First-principles data

r2SCAN meta-GGA run on SrInIO6 (P-31c, trigonal) finished: me* (∥ ab) = 0.47 m_e, electron mass parallel to the c-axis = 0.60 m_e
r2SCAN+rVV10 run on Sr2SnSe3 (C2/c, monoclinic) finished: b-axis electron effective mass = 0.087 m_e, electron mass parallel to the c-axis = 1.7 m_e, electron effective mass m* parallel to the reciprocal axis a* = 4.7 m_e
r2SCAN meta-GGA run on Ti3Pd4Sb4 (I-42m) finished: me* (∥ ab) = 2.1 m_e, electron mass parallel to the c-axis = 1.1 m_e
r2SCAN+rVV10 run on C10H14O4Pd (P21/c) finished: b-axis electron effective mass = 16 m_e, effective electron mass at 5° to the a* axis = 23 m_e
r2SCAN+rVV10 run on AcSiS3 (P2_1/c, monoclinic) finished: me* at 17° from a = 1.7 m_e, b-axis electron effective mass = 1.8 m_e, electron effective mass me* at 17° from the (001) normal = 3.2 m_e
r2SCAN meta-GGA run on Ag2MnTi2S6 (P-31m, trigonal) finished: me* (∥ ab) = 1.5 m_e, electron mass parallel to the c-axis = 0.97 m_e
r2SCAN+U run on V7O13 (P1, triclinic) finished: electron effective mass at 6° from the b axis = 2.8 m_e, effective electron mass at 7° to the a* axis = 12 m_e
r2SCAN+rVV10 run on Cs2Na3Br5 (C2/m) finished: b-axis electron effective mass = 0.36 m_e, me* at 7° from a = 0.37 m_e, electron effective mass me* at 7° from the (001) normal = 0.38 m_e